Computed values

Compound  Symmetry  System  Functional  Density of states within about 0.2 eV of the Fermi level [states/eV per atom]
Mg-Zr-Zn compound MgZrZn2  Fm-3m  (110)-oriented surface, 6.9-Å-thick slab  HSE06 hybrid DFT  0.432